Compound; System; Theory; Remark; Energy relative to the polar Pca21 film [meV per formula unit]
polar orthorhombic (Pca21) HfO2 with Ti on 6.25% of the cation sites; clamped to the polar phase's (001) plane at 0% biaxial strain, in its own lowest orientation, one quasi-random Hf30Ti2O64 cell; r2SCAN+rVV10; not checked against measurements; 0.0
Mg-substituted m-phase HfO2 (P21/c) with a Mg cation fraction of 6.25% and a compensating O-vacancy fraction of 3.12%; on a (111) polar-phase template at -2% epitaxial strain, in its own energetically favored orientation, one Hf30Mg2O62 quasirandom configuration; HSE06 on r2SCAN+rVV10 geometries; "not checked against measurements; the monoclinic phase is strongly distorted"; -31.4
Sc-substituted m-phase HfO2 (P21/c) with a Sc cation fraction of 6.25% and a compensating O-vacancy fraction of 1.56%; on a (111) polar-phase template at +2% epitaxial strain, in its own energetically favored orientation, one Hf30Sc2O63 quasirandom configuration; HSE06 on r2SCAN+rVV10 geometries; not checked against measurements; -1.4
t-phase ZrO2 (P42/nmc) with 6.25% Ga (cation-site basis) and 1.56% compensating O vacancies (O-site basis); on a (111) polar-phase template at -1% epitaxial strain, in its own energetically favored orientation, one Zr30Ga2O63 quasirandom configuration; HSE06 on r2SCAN+rVV10 geometries; "the same calculation in r2SCAN+rVV10 missed its lab check; the polar phase is strongly distorted"; -3.8
Hf0.5Zr0.5O2 (monoclinic, P21/c); on a (011) polar-phase template at +1% epitaxial strain, in its own energetically favored orientation, one Hf16Zr16O64 quasirandom configuration; LDA; not checked against measurements; 75.7
HfO2:Sc (Pca2₁, 12.5% cation-site substitution, 3.12% of O sites vacant for charge balance); on a (111) polar-phase template at 0% epitaxial strain, in its own energetically favored orientation, one Hf28Sc4O62 quasirandom configuration; r2SCAN+rVV10; not checked against measurements; 0.0
t-phase ZrO2 (P42/nmc) with 12.5% Y (cation-site basis) and 3.12% compensating O vacancies (O-site basis); on a (001) polar-phase template at +2% epitaxial strain, in its own energetically favored orientation, one Zr28Y4O62 quasirandom configuration; PBEsol; "the same calculation in r2SCAN+rVV10 missed its lab check; a more distorted form of the stress-free polar phase is lower; the tetragonal cell is distorted, and is tetragonal only on average"; -17.2
polar Pca2₁ phase of Hf0.5Zr0.5O2 with 12.5 cat.% Ce; on a (111) polar-phase template at -2% epitaxial strain, in its own energetically favored orientation, one Hf14Zr14Ce4O64 quasirandom configuration; r2SCAN; not checked against measurements; -0.4
antipolar orthorhombic (Pbca) ZrO2 doped with 6.25 cat.% La, charge-compensated by oxygen vacancies on 1.56% of the O sites; on a (001) polar-phase template at +3% epitaxial strain, in its own energetically favored orientation, one Zr30La2O63 quasirandom configuration; PBEsol; not checked against measurements; -15.7